Calculated properties

## initially clean TiN(100) with 8.4 nm⁻² N exchanged for O, reaction N(surface) + 1/2 O2(g) → O(surface) + 1/2 N2(g), 0.71 nm² surface cell
RPBE//r2SCAN+rVV10 results
remark: not checked against measurements
integral reaction energy at this coverage, averaged from zero coverage: -1.78 eV

## otherwise H-covered Si(110), band of the Ge-Si stretch of SiH3 bonded to Ge (mixed with the motion of the slab's own bonds; one mode per cell) at the reacting site after the step SiH4(g) → SiH3* + H* (at two bonded surface atoms (bare Ge and bare Ge)), 1.3 nm² cell
r2SCAN+rVV10 results
remark: not checked against measurements; this method's intensities are noisy on Si and Ge, and weak ones by twofold or more; the product may have lower forms
integrated IR absorption intensity per cell, polarised along the surface normal: 0.0 km/mol

## aluminum [Fm3̄m, no. 225], non-close-packed step running along [112̄] on the (111) surface, Al atom coordinated by 11 atoms within 3.41 Å, non-reconstructed (465) vicinal with single-height steps separating terraces of width 14.2 Å
PBEsol results
z − z_bulk (z along the outward normal of the vicinal surface): 0.06 Å
mean bond-length relaxation (d − d_bulk)/d_bulk: 0.6 %

## amorphous SiO2 with 4.1 OH per nm², reaction O-[C3H9Si]* + AlMe3 → O-AlMe2* + [C3H9Si]Me (AlMe3 = trimethylaluminium) at a full inhibitor layer of (dimethylamino)trimethylsilane (bound by SiMe3(NMe2) + H* → SiC3H9* + C2H7N; 2.8 per nm²), 1.45 nm² cell, gas at 10 Pa
transition-state theory on ωB97M-V//r2SCAN+rVV10 results
remark: not checked against measurements; one patch of a glass that a learned potential made; the slab has a lower form; with estimated vibrations
log10(net TOF / s⁻¹) at 150 °C, without competing reactions: -17.2
log10(net TOF / s⁻¹) at 250 °C, without competing reactions: -14.6
log10(net TOF / s⁻¹) at 350 °C, without competing reactions: -12.8

## an O vacancy in amorphous In-Ga oxide (In:Ga = 1:2), 180-atom sample no. 7, Fermi level at the conduction band minimum, against ½O2
HISS results
remark: a learned potential made the glass; not checked against measurements
E_form (q = +2, most stable site): 2.52 eV
E_form (q = 0, most stable site): 2.80 eV

## one Mo atom on free-standing monolayer 1T-ZrS2 with two S vacancies, one in each face and as close as they can be
rev-vdW-DF2 on r2SCAN+rVV10 geometries results
remark: not checked against measurements; may not be converged; the empty opening is metastable; assumes that the spin changes freely
through-plane migration barrier across the sheet from the deepest site: 1.25 eV

## otherwise H-terminated 4H-SiC(0001̄) with bilayer steps, reaction C2H2(g) → C2H2* (addition to dangling bonds; one C atom bonds to the bare site) at a bare Si atom at a step's edge, co-adsorbed H on an adjacent Si, slab supercell with 2.62 nm² surface area per side
r2SCAN+rVV10 results
transition-state interatomic distance of the C–Si bond made in the reaction: 2.85 Å
lower limit of the transition-state imaginary frequency: 164 cm^-1

## the reaction 3 Al3Ti(s) + Ti(N(CH3)2)2Cl2(g) → 2 AlN(s) + 4 TiC(s) + 19/3 Al(s) + 1/3 [AlCl3]2(g) + 6 H2(g)
r2SCAN+rVV10//rev-vdW-DF2 results
remark: this method missed its lab check, putting depositions too far uphill
reaction energy without zero-point or thermal corrections: -5.84 eV
reaction free energy ΔG(T = 200 °C, pi = 1 bar for each gas): -9.81 eV
reaction free energy ΔG(T = 300 °C, pi = 1 bar for each gas): -10.36 eV
reaction free energy ΔG(T = 400 °C, pi = 1 bar for each gas): -10.91 eV

## N_O+F near the a-SiO₂/a-InGaZnO₄ interface (model 2), z = 1.5 Å into amorphous InGaZnO₄, with z = 0 at interface 1
HSE06 results
remark: one site in one model; this method missed its lab check
isotropic 14N hyperfine parameter at the most spin-polarized atom in charge state +1: 22.6 MHz

## wurtzite Ga₀.₇₅Sc₀.₂₅N doped with 4.17% La on the cation sites, 0 GPa, Ga₃₄Sc₁₂La₂N₄₈ quasirandom supercell, single configuration
LDA results
remark: not checked against measurements
longitudinal wave velocity along the c axis at constant electric displacement: 6.98 km s⁻¹

## gaseous V(NEtMe), name: (ethylmethylamido)vanadium
ωB97M-V//ωB97X-D3(BJ) results
remark: not checked against measurements
ionisation energy (vertical): 6.04 eV
ionization energy (adiabatic, cation rearranged): 5.76 eV
EA (vertical): 0.54 eV
AEA: 0.66 eV
VDE (anion): 0.68 eV

## wurtzite GaN [P63mc], Si on Ga's site next to a vacancy of Ga, charge +1, spin 3/2, about C1 symmetry, nucleus: Ga with 4 N at 1.93 to 1.94 Å, 1.94 Å from the atom with the most spin
HSE06 results
remark: a state with opposed spins is lower; the ground state is unsure; the isotropic part lacks core polarization
smallest-magnitude principal value of the ⁶⁹Ga hyperfine tensor: -30.4 MHz
intermediate-magnitude principal value of the ⁶⁹Ga hyperfine tensor: -33.1 MHz
principal value of A(⁶⁹Ga) with the greatest magnitude: -34.0 MHz

## O interstitial in amorphous In-Ga-Zn-O (In:Ga:Zn = 2:1:2), site with a peroxide configuration at q = 0, O–Zn = 1.95 Å and O–In = 2.14 Å on one O, O–In = 2.17 and 2.34 Å on the other
r2SCAN results
remark: a learned potential made the glass; not checked against measurements, and a related check on crystals missed; a single hole may be bound too weakly; one site in one model
effective U of the defect: -0.55 eV

## AlMo₃ [Pm3̄n, no. 223]
RPBE on rescaled r2SCAN geometries results
remark: not checked against measurements
area-normalised bulk conductance in the ballistic limit ([010] direction, 300 K): 0.564 ×10¹⁵ S/m²

## S substituting for Si at the coincidence interface of C54 TiSi2(001) with bcc Ta(110), interfacial solute concentration 1 atom per 1.18 nm², surface meshes matched 6:15, azimuthal rotation 10.7°, epitaxial strains in Ta of 1.6% and 0.2%, Miller indices for a < b < c
RPBE results
remark: the same calculation in r2SCAN missed its lab check; an idealized interface, with no sites tried inside the Ta; the conductor would break within itself first
ΔW_sep per solute atom (Rice-Wang), solute on the Ta fracture surface, negative for embrittlement: -1.66 eV

## isolated neutral Rb–Rb atom pair, pair energy minus the sum of the isolated-atom energies, lowest state found
scalar-relativistic Hartree-Fock results
remark: not checked against measurements
potential energy of interaction with the atoms 3.5 Å apart: 0.424 eV

## a-InGaZnO₄ cooled at a rate of 3 × 10¹² K/s, Ga atom (neighbours O at 1.87, 1.88 and 1.97 Å; nearest metal Zn at 3.06 Å; 1.84 Å from the defect) with the most spin in its sphere at an O vacancy (charge +1; the missing O was bonded to 1 In, 1 Ga and 2 Zn; nearest metals Ga at 1.8 Å, Zn at 1.9 Å, In at 2.5 Å, Zn at 2.8 Å and Ga at 3.6 Å)
HSE06 on r2SCAN geometries results
remark: a learned potential made the glass; it may ionize in a larger cell; this form is never the stable one in HSE06
s-channel spin population in the atom's projector augmented-wave sphere: 0.133 electrons
p spin population ρp inside the atom's PAW sphere: 0.087 electrons
d-orbital spin population in the atom's PAW sphere: 0.010 electrons

## decomposition of adsorbed SiF₃I to adsorbed SiF₃ and adsorbed I on the silicon-terminated (101̄1) face of hexagonal MoSi₂
harmonic transition-state theory on r2SCAN+rVV10//rev-vdW-DF2 results
remark: the same calculation in rev-vdW-DF2 missed its lab check on barriers
log10 of the rate constant of the forward reaction in s⁻¹ at 200 °C: 7.8
log10 of the rate constant of the forward reaction in s⁻¹ at 300 °C: 8.5
log10 of the rate constant of the forward reaction in s⁻¹ at 400 °C: 9.1
log10 of the reactive sticking coefficient at 300 °C: -4.7

## Te-doped GaN (P63mc, 2.78% of N sites substituted, 1.2×10²¹ cm⁻³), periodic charge-neutral doping, pristine r2SCAN lattice constants, SOC not included
HSE06 on r2SCAN geometries results
remark: not checked against measurements
EC(doped) − EC(undoped) with the host cores aligned: -0.154 eV
CBM spectral weight: 92 %
Te share of the CB edge: 0.7 %

## V2N [P-31m], H migration by the interstitial mechanism
PBEsol on rescaled r2SCAN geometries results
remark: not checked against measurements; reaching this path from the most stable site may cost more
activation energy for migration in the (001) plane neglecting zero-point energy: 0.73 eV
ZPE-corrected (001) in-plane migration barrier (ZPE from r2SCAN): 0.78 eV

## the reaction Cu(iPr-amd)* + O* → Cu(CH3CH(CH3)NC(CH3)NC(CH3)CH3)* + OH* on Cu(111), iPr-amd: N,N'-diisopropylacetamidinate
RPBE//rev-vdW-DF2 results
remark: this method puts whole depositions too far uphill
ΔrE for separately adsorbed species: -1.11 eV

## amorphous HfO2 with 6.7 OH per nm², methanethiol adsorbed, 1.19 nm² cell
transition-state theory on HSE06-D3(BJ)//r2SCAN+rVV10 results
remark: not checked against measurements; one patch of a glass that a learned potential made
Arrhenius activation energy of molecular desorption at 250 °C: 0.84 eV
lg(k_des/s⁻¹), molecular desorption, T = 150 °C: 6.4
lg(k_des/s⁻¹), molecular desorption, T = 250 °C: 8.3
lg(k_des/s⁻¹), molecular desorption, T = 350 °C: 9.6
lg(k_des/s⁻¹), molecular desorption, T = 450 °C: 10.5

## gaseous c-Si5H10, name: cyclopentasilane
B2GP-PLYP-D3(BJ)//ωB97X-D3(BJ) results
ionisation energy (vertical): 9.31 eV
AIE: 8.71 eV
AEA: 0.16 eV

## clean Si(001)-(2×1), reaction PH3(g) → PH2* + H* (dissociative adsorption; PH2 goes to the Si atom and H to the P atom) at the two atoms of one dimer (bare Si and bare P), 2.36 nm² surface cell
transition-state theory on r2SCAN+rVV10 results
remark: this method missed its lab check on barriers; a lower path may exist; the adsorbed state is at another site
log k (base 10, s⁻¹) referenced to the adsorbed state, T = 400 °C: 5.0
log k (base 10, s⁻¹) referenced to the adsorbed state, T = 600 °C: 6.8
log k (base 10, s⁻¹) referenced to the adsorbed state, T = 800 °C: 7.9
log k (base 10, s⁻¹) referenced to the adsorbed state, T = 1000 °C: 8.6